| formula | system | method | remark | energy of the proposed path's top above the separately adsorbed products [eV] |
|---|---|---|---|---|
| elementary step BH3* ⟶ BH2* + H* on an Ir(211) surface precovered with hexafluoroacetylacetonate at 1.6 nm⁻² | 1.82 nm² cell, hfac: hexafluoroacetylacetonate | optB88-vdW//rev-vdW-DF2 | the same calculation in rev-vdW-DF2 missed its lab check on clean surfaces' barriers; an adsorbed state may be short-lived; no saddle, as the path falls straight to the products; a reactant or product has no intact minimum; further bonds break past the saddle | 0.23 |